{"formula": "the gas-phase reaction RuCp2 + SiH(OSiH3)3 → RuHCp + Si(OSiH3)3(cyclo[CHCHCHCHCH])", "case": "second reactant: a molecular model of a hydride; surface modeled: silica", "xc": "ωB97X-D3(BJ)", "relative entropy ΔS of the singlet TS in step 1 of 2 at 298 K and 1 bar (separated reactants as zero) [J/(mol K)]": -178.9, "vibrational zero-point term in H(TS) − H(separated reactants) for elementary step 1 of 2 along the singlet route [kJ mol⁻¹]": 1.6}
{"formula": "amorphous Al2O3 surface with an OH density of 7.2 nm⁻²", "case": "reaction O-[C3H9Si]* + MoOF4 → O-MoOF3* + [C3H9Si]F at a full inhibitor layer of (dimethylamino)trimethylsilane (bound by SiMe3(NMe2) + H* → SiC3H9* + C2H7N; 2.7 per nm²), supercell area of 1.11 nm²", "xc": "optB88-vdW//r2SCAN+rVV10", "remark": "not checked against measurements; one patch of a glass that a learned potential made; the slab has a lower form", "final-state energy with products adsorbed, relative to reactants at infinite separation [eV]": -1.33, "overall energy change of reaction from isolated reactants to isolated products [eV]": -0.86}
{"formula": "non-crystalline InGaZnO4 formed by cooling at 3 kelvin per picosecond", "case": "Ga atom (bonded to 5 O at 1.85 to 2.13 Å), pristine structure from quench run 5", "xc": "r2SCAN with semicore states", "remark": "such values missed their lab check; a learned potential made the glass", "NQCC C_Q for Ga-71 [MHz]": 27.8}
{"formula": "Al(N(CH3)2)2Cp adsorbed on Al-terminated γ-TiAl(110)", "xc": "rev-vdW-DF2", "remark": "this method missed its lab check on binding energies", "free energy of adsorption with harmonic vibrational contributions at 200 °C and 10 Pa [eV]": -0.94, "free energy of adsorption with harmonic vibrational contributions at 300 °C and 10 Pa [eV]": -0.60, "free energy of adsorption with harmonic vibrational contributions at 400 °C and 10 Pa [eV]": -0.26}
{"formula": "bare NiAl(110)", "case": "F atom (bonded to 2 Al of the surface; one of 2 alike) of reacted XeF2 (split into Xe (with no bond to the surface) and 2 × F (on Al)), coverage 1.08 per nm²", "xc": "r2SCAN+rVV10", "remark": "other products may be lower", "shortest adsorbate–surface F–Al distance [Å]": 1.87, "maximum bond length r_max(F–Al_surf) [Å]": 1.93, "height above the topmost non-hydrogen atom of the adsorbate-free surface [Å]": 1.5}
{"formula": "bare TiN(100) slab", "case": "reaction Ru(dmbd)(CO)3 → Ru(dmbd)(CO)2* + CO* (Ru(dmbd)(CO)3 = tricarbonyl(2,3-dimethylbutadiene)ruthenium) at a full inhibitor layer of acetylacetone (enol) (bound by Hacac → C5H7O2* + ½ H2; 3.4 per nm²), 10 Pa gas pressure, 1.78 nm² cell", "xc": "transition-state theory on r2SCAN+rVV10", "remark": "not checked against measurements; from a constrained structure, not a true saddle; its electronic state is in doubt; with estimated vibrations", "Arrhenius activation energy at 250 °C, relative to the adsorbed state [eV]": 3.62, "log10 of the frequency factor for reaction of the adsorbed molecule in s⁻¹ at 250 °C": 11.8, "log k (base 10, k in s⁻¹) for the surface reaction from the adsorbed state at 250 °C": -23.1}
{"formula": "Ru(0001), with a full layer of H in fcc hollows", "case": "C atom (in C6H16N, which has no bond to the surface; bonded to 3 H and C; one of 3 alike) of reacted NEt3 (turned into C6H16N (with H from the slab, with no bond to the surface)), coverage 0.99 per nm²", "xc": "PBEsol ΔSCF on r2SCAN+rVV10 geometries", "remark": "not checked against measurements; other products may be lower; the hole is probably overscreened in this small cell; a charge-transfer final state, so the main line may lie higher", "core-level C 1s binding-energy shift (relative to C bonded to 3 H and C in gaseous NEt3, after adding the adsorbate-free surface's work function) [eV]": 0.78}
{"formula": "hexagonal TaSi2", "sg": "No. 180", "case": "Ta excess of 0.2 at.%", "xc": "PBEsol + transition-state theory with r2SCAN vibrations", "remark": "the same calculation in r2SCAN missed its lab check on diffusion in compounds; a lower path may exist", "Arrhenius activation energy of the basal-plane mass-transport diffusion coefficient of complete formula units (not a tracer coefficient) at 300 °C [eV]": 2.28, "log10 D of whole formula units (D in cm²/s, net transport, not tracer) at 100 °C, perpendicular to the c axis": -34.9, "log10 D of whole formula units (D in cm²/s, net transport, not tracer) at 300 °C, perpendicular to the c axis": -24.1, "log10 D of whole formula units (D in cm²/s, net transport, not tracer) at 400 °C, perpendicular to the c axis": -21.2}
{"formula": "polar o-HfO2 co-doped on the cation sublattice with In (6.25%) and Ta (6.25%)", "case": "fully relaxed at zero stress, one Hf28In2Ta2O64 special quasirandom structure, uniform switching path that exchanges the polar and spacer layers", "xc": "r2SCAN+rVV10", "volume per cation at the transition state [Å^3]": 35.04, "calculated bandgap (at the transition state) [eV]": 4.68}
{"formula": "a-In-Ga-O (cation ratio In:Ga = 3:1)", "case": "In atom (with a share of the trapped electrons; neighbours O at 2.11, 2.17, 2.28 and 2.58 Å; nearest metal In at 2.79 Å; 2.97 Å from the defect) at an O vacancy holding one H (charge -1; as H on metal; the missing O was bonded to 3 In and 1 Ga; nearest metals Ga at 1.6 Å, In at 2.3 Å, In at 2.6 Å, In at 3.0 Å and In at 3.6 Å)", "xc": "r2SCAN", "remark": "a learned potential made the glass; it may ionize in a larger cell; metals trap two of the electrons, and in HSE06 such forms are almost never as stable as charge +1", "Δn_s in the atomic sphere relative to the same atom without the defect": 0.16}
{"formula": "non-crystalline Ti80Si20", "case": "melt-quench model", "xc": "PBEsol", "remark": "a learned potential made the glass", "representative Si-to-nearest-Si distance [Å]": 3.55, "typical interatomic distance from silicon to the closest titanium [Å]": 2.53, "representative Ti-to-nearest-Ti distance [Å]": 2.65}
{"formula": "wurtzite GaN with Sc on an Ga site and O on an N site, paired, at the 180° domain wall on (21-30)", "case": "kinked IDB*, kink spacing 2½ cells, migrating by kink motion, charge state +1, defect at fractional coordinates (0.333, 0.667, 0) and (-0.333, 0.333, 0) of the nonpolar parent cell, one defect per 87 Å² of wall", "xc": "LDA on r2SCAN+rVV10 geometries", "remark": "not checked against measurements; uncorrected for its images' field, which can attract the wall", "overall DW propagation barrier across the defect site (easier direction) [eV]": 1.456, "overall activation energy for the domain wall to cross the defect, harder direction [eV]": 1.482}
{"formula": "clean (10-10) surface of GaN", "case": "surface Ga atom (bonded to 3 N, and to Cl of the adsorbate; 0.1 Å below the adsorbate-free surface's top heavy atom) beside reacted SiH2Cl2 (split into ClH2Si (on Ga and N) and Cl (on Ga)), adsorption density 1.01 nm⁻²", "xc": "r2SCAN+rVV10", "remark": "other products may be lower", "shortest Ga–N bond [Å]": 1.82, "maximum Ga–N bond length [Å]": 1.93, "r(Ga_surf–Cl_ads) [Å]": 2.39}
{"formula": "amorphous indium gallium zinc oxide with an atomic ratio of In:Ga:Zn = 1:3:2", "case": "O atom (of a hydroxyl; neighbours Ga at 1.84 Å (which has 4 O), In at 2.17 Å (6 O); H at 0.997 Å; 1.0 Å from the defect) at interstitial H (charge +1; as a hydroxyl; nearest metals Zn at 2.4 Å, Ga at 2.4 Å, In at 2.7 Å, Zn at 3.1 Å and In at 3.1 Å), 1 eV smearing, energy calibration from the experimental ZnO peak position", "xc": "LAK with a full core hole on r2SCAN geometries", "remark": "such values missed their lab check; a learned potential made the glass", "O K-edge absorption threshold (taken at a cross-section of 0.25 Mb) [eV]": 533.10, "centre of gravity of the oxygen K-edge X-ray absorption spectrum over 528–548 eV [eV]": 539.82, "oxygen K-edge absorption peak energy (1st of 3 peaks) [eV]": 535.3, "energy of the 2nd of 3 peaks in the O K-edge XANES [eV]": 539.8, "O K-edge XAS peak energy E_peak (3rd of 3) [eV]": 544.6}
{"formula": "hydrogen interstitial (H_i) in amorphous In-Zn oxide with In:Zn = 1:3", "case": "sample #5, 153 atoms", "xc": "DD-PBE0 + transition-state theory with r2SCAN prefactors", "remark": "a learned potential made the glass; the activation energy is too high, to judge by measurements; the highest saddle's energy is only estimated", "activation energy of diffusion for the defect in the +1 charge state, 100–400 °C [eV]": 1.33, "log₁₀(D₀ / cm² s⁻¹) for charge state +1, 100–400 °C": -1.7}
{"formula": "Al(CH3)F* → AlF* + CH3* on Al-terminated RuAl(100)", "xc": "RPBE//rev-vdW-DF2", "E_a from the adsorbed reactant [eV]": 0.74}
{"formula": "the aqueous conversion of [Sn(HPO4)(H2O)3] (distorted seesaw, singlet, ligand bound by 1 phosphoryl O, protonated at phosphoryl O) to [Sn(HPO4)(H2O)2] (trigonal pyramidal, singlet, ligand bound by 1 phosphoryl O, protonated at phosphoryl O)", "case": "balanced by liquid water; ligand, in any protonation state: phosphate", "xc": "ωB97M-V/SMD//B3LYP-D4 with no outer waters", "remark": "not checked against measurements", "standard free energy change ΔG° at 25 °C [kJ mol⁻¹]": 6.6}
{"formula": "the gas-phase ion-pair formation e⁻ + ZrCp(NMe2)2 → ZrCp(NMe2)⁺ (rearranged) + NMe2⁻ + e⁻", "xc": "ωB97M-V//ωB97X-D3(BJ)", "remark": "not checked against measurements", "0 K thermochemical threshold energy [eV]": 8.58}
{"formula": "wurtzite Al0.67Sc0.33N with Ca on 4.17% of the cation sites and Si on 4.17% of the cation sites", "case": "stress-free, one quasi-random Al28Sc16Si2Ca2N48 cell", "xc": "r2SCAN+rVV10", "V per cation [Å^3]": 23.43, "lattice constant ratio (c/a)": 1.535, "average internal structural parameter u": 0.3940}
{"formula": "a-In-Ga-O (cation ratio In:Ga = 1:1)", "case": "In atom (bonded to 5 O; 3.35 Å from the defect) at interstitial H (charge +1; as a hydroxyl; nearest metals In at 2.7 Å, In at 2.7 Å, In at 2.9 Å, Ga at 2.9 Å and In at 3.0 Å)", "xc": "r2SCAN", "remark": "such values missed their lab check, which had only other elements; a learned potential made the glass", "quadrupole coupling constant C_Q of ¹¹⁵In [MHz]": 234, "EFG asymmetry parameter η": 0.74}
{"formula": "β-Ga2O3", "case": "N_O center, O site surrounded by 3 Ga atoms averaging 1.91 Å away, m_tot(q = +4) = 1 μB, m_tot(q = +3) = 0 μB", "xc": "HISS", "remark": "it has rearranged away from the named sites; the same atoms are lower as another defect; one charge is never the lowest (negative U); the spin is unsure; such values missed their lab check", "E_rel (q = +4, from the q = +3 geometry) [eV]": 1.88, "dimensionless Huang–Rhys coupling constant S for the defect relaxing in charge state +4 from its charge +3 geometry": 51, "effective phonon energy ħΩ in charge state +4, along the +4/+3 configuration coordinate [meV]": 33, "E_rel (q = +3, from the q = +4 geometry) [eV]": 1.76, "dimensionless Huang–Rhys coupling constant S for the defect relaxing in charge state +3 from its charge +4 geometry": 43, "effective phonon energy ħΩ in charge state +3, along the +4/+3 configuration coordinate [meV]": 37}
{"formula": "rutile GeO2", "sg": "No. 136", "case": "N_O center, uncharged defect with 1 unpaired spin, mean over directions", "xc": "HSE06 (partly with r2SCAN force constants) + T-matrix and Boltzmann transport", "remark": "the same calculation in r2SCAN missed its lab check; leaves out scattering by the defect's spin or reorientation", "number density of defects degrading the 300 K lattice thermal conductivity by 10% [cm⁻³]": 5.2e+20}
{"formula": "alpha-quartz SiO2", "case": "N_O-C_Si complex, defect charge of -1", "xc": "r2SCAN", "Bader charge of one Si atom 3.9 Å from the defect center [e]": 3.23}
{"formula": "bare Co(0001)", "case": "C atom (bonded to H and 2 C, and to Co of the surface; C-C 1.43 to 1.44 Å, C-surface Co 2.39 Å) of intact adsorbed aniline, coverage 1.19 per nm²", "xc": "PBEsol ΔSCF on r2SCAN+rVV10 geometries", "remark": "its lab check passed, but had no case like this", "C 1s core-electron binding energy (CEBE) from E_F on a scale anchored to one measured line [eV]": 284.84}
{"formula": "m-ZrO2", "case": "Rh_Zr center, total magnetization (μB): 1 for q = 0, 0 for q = -1", "xc": "DD-r2SCAN", "ΔQ in the one-dimensional configuration coordinate diagram (0/-1) [amu^½ Å]": 1.32, "largest atom displacement on changing charge state, 0/-1 [Å]": 0.10}
{"formula": "the gas-phase dissociative ionization e⁻ + Zr(MeCp)2 → Zr(MeCp) + MeCp⁺ + 2 e⁻", "xc": "B2GP-PLYP-D3(BJ)//ωB97X-D3(BJ)", "remark": "not checked against measurements; a ground state's spin is unsure; an electronic state is unsure", "0 K thermochemical threshold energy [eV]": 13.06}
{"formula": "GeF2(NH2)⁻ + F dissociation channel of electron attachment to an isolated GeF3(NH2) molecule", "xc": "PBE0-D3(BJ)//ωB97X-D3(BJ)", "remark": "not checked against measurements", "0 K thermochemical threshold energy [eV]": 2.48}
{"formula": "gaseous VH3⁺", "case": "quartet, rearranged, cation of: vanadium trihydride", "xc": "ωB97X-D3(BJ)", "E_ZPE [eV]": 0.523}
{"formula": "reaction [Fe(H2O)6]³⁺ + C2H3O2⁻ ⇌ [Fe(C2H3O2)(H2O)5]²⁺ + H2O in aqueous solution", "case": "ligand, in any protonation state: acetate", "xc": "ωB97M-V/SMD//B3LYP-D4 with 12 explicit outer waters", "remark": "this method missed its lab check; the method's mean absolute error on like measurements is 1.8 log units", "log10 of the stability constant at 25 °C": 3.1, "standard Gibbs free energy of reaction at 25 °C [kJ mol⁻¹]": -17.8}
{"formula": "Si4O5N2/Si(001)", "case": "N atom (bonded to 1 H at 1.03 Å and 3 Si at 1.80 to 1.83 Å; bonded to the added H; 1.9 Å into the amorphous Si4O5N2 from the interface) at interstitial H (charge +1; 1.7 Å into the amorphous Si4O5N2 from the interface) in a stack", "xc": "HSE06 ΔSCF", "remark": "atoms' shifts narrowly missed their lab check; one small model of the interface", "E_B − ⟨E_B⟩ for N 1s (average taken inside the amorphous Si4O5N2 without the defect) [eV]": 2.10}
{"formula": "electron-induced ion-pair dissociation of gaseous Ru(C4H6)(CO)2 into CO⁺ and Ru(C4H6)(CO)⁻", "case": "ligand: butadiene", "xc": "B2GP-PLYP-D3(BJ)//ωB97X-D3(BJ)", "remark": "not checked against measurements", "0 K thermochemical threshold energy [eV]": 15.11}
{"formula": "gas-phase oxidative addition MoCp(CO)(NO) + CH3CH2I → Mo(C2H5)CpI(CO)(NO)", "xc": "ωB97X-V", "Hirshfeld charge of Mo in the first reactant [e]": 0.43}